Simulation summary

lone lead adatom on suspended monolayer 1H-WS2 with one W and three of its coordinating S atoms missing, cut from the upper surface (adsorption geometry, approach from the underside) was studied in r²SCAN+rVV10, where its atoms-in-molecules (AIM) charge on Pb equals 0.72 e, its Hirshfeld atomic spin moment, Pb equals 0.00 Bohr magnetons, its total spin magnetic moment equals 0 Bohr magnetons, its minimum Pb–S distance equals 2.84 angstrom and its minimum Pb–W distance equals 3.20 angstrom.
Pb_Si at the ISF on the (111) plane in silicon carbide (F-43m) (charge state 0) was studied in r²SCAN (VASP), where its Q_Bader(Pb), site nearest the fault plane equals 1.1 e, its closest lead–carbon contact at the position nearest the plane of the fault equals 2.149 angstrom, its Pb off-site displacement (site nearest the fault plane) equals 0.03 angstrom, its Bader charge on Pb in the bulk-like region far from the fault equals 1.1 e, its minimum Pb–C distance far from the fault plane equals 2.149 angstrom and its Pb off-site displacement (far from the fault plane) equals 0.00 angstrom.
Within r²SCAN+rVV10, one Pb atom on suspended single-layer 1H-WSe2 containing one W vacancy (adsorption geometry, approach from the underside) is found to have an atoms-in-molecules (AIM) charge on Pb of 0.83 e, a Hirshfeld atomic spin moment, Pb of 0.05 Bohr magnetons, a total spin magnetic moment of 2 Bohr magnetons and a minimum Pb–Se distance of 2.69 angstrom.
Within r²SCAN+rVV10, Pb single atom + V_S(top) + V_S(bottom), nearest pair, in free-standing 1T-PtS2 monolayer (at its adsorption site) is found to have an atoms-in-molecules (AIM) charge on Pb of 0.80 e, a Hirshfeld atomic spin moment, Pb of 0.00 Bohr magnetons, a total spin magnetic moment of 0 Bohr magnetons and a minimum Pb–Pt distance of 2.76 angstrom.
single Pb atom on freestanding 1H-NbS2 monolayer with one S vacancy in the top S layer (adatom arriving from the upper side, at its relaxed position) was studied in rev-vdW-DF2, where its atoms-in-molecules (AIM) charge on Pb equals 0.59 e, its Hirshfeld atomic spin moment, Pb equals 0.00 Bohr magnetons, its total spin magnetic moment equals 0 Bohr magnetons and its minimum Pb–Nb distance equals 3.25 angstrom.
a single Pb atom on freestanding graphene with a four-atom vacancy (one C atom and its three neighbours missing) (at its adsorption site) was studied in r²SCAN+rVV10, where its atoms-in-molecules (AIM) charge on Pb equals 0.94 e, its Hirshfeld atomic spin moment, Pb equals 0.00 Bohr magnetons, its total spin magnetic moment equals 0 Bohr magnetons and its minimum Pb–C distance equals 2.47 angstrom.
Pb on Pd's site in amorphous Pd78Cu6Si16 (mean over sites) was studied in r2SCAN (remark: a learned potential made the glass), where its atoms-in-molecules (AIM) charge on Pb equals 0.60 e, its Bader atomic volume of Pb equals 18.1 Å³, its magnetic moment on Pb equals 0.0 Bohr magnetons and its shortest Pb–X distance (X = any atom) equals 2.68 angstrom.